| Compound | Space group | Theory | Remark | Result | experiment |
|---|---|---|---|---|---|
| ScNbC$_2$ | #123 | MACE-MPA-0 (machine-learned potential) | - | shear modulus (Hill average) 156.2 GPa; Young's modulus (Hill average) 381.6 GPa; highest zone-centre vibration of the computed cell 635.9 cm⁻¹; Poisson's ratio (Hill average) 0.221; longitudinal speed of sound in a polycrystal 8.804 km/s; transverse speed of sound in a polycrystal 5.266 km/s | - |
| InGa$_2$SbAs$_2$ | #156 | DFT-r2SCAN | doubtful: the k-mesh, or the interpolation on it, may be too coarse | shear modulus (Hill average) 28.46 GPa; Young's modulus (Hill average) 73.58 GPa; elastic constant C11 96.93 GPa; elastic constant C12 48.94 GPa; Poisson's ratio (Hill average) 0.293; Vickers hardness (empirical estimate) 4.298 GPa | - |
| Pb$_2$Si$_4$C$_3$Ge$_3$ | #156 | PET-OMAD-S (machine-learned potential) | - | shear modulus (Hill average) 48.53 GPa; Young's modulus (Hill average) 123.5 GPa; elastic constant C11 152.2 GPa; elastic constant C12 60.85 GPa; elastic constant C13 45.22 GPa; elastic constant C33 211.2 GPa | - |
| fcc iron | - | MEAM (force field) | not the ground state | shear modulus (Hill average) 42.90 GPa; Young's modulus (Hill average) 118.8 GPa; energy relative to the hcp structure 18.61 meV/atom; Poisson's ratio (Hill average) 0.385; longitudinal speed of sound in a polycrystal 5.399 km/s; transverse speed of sound in a polycrystal 2.334 km/s | Young's modulus = 120 GPa (austenite (fcc), 1185 K, dynamic technique); Fe (Im-3m): shear modulus = 81 GPa (298 K), longitudinal speed of sound = 5950 m/s, or 5.95 km/s (298 K, electrolytic iron); Fe (bcc, Im-3m): transverse speed of sound = 3226 m/s, or 3.226 km/s (polycrystal); Fe (α, bcc, Im-3m): Poisson's ratio = 0.28 |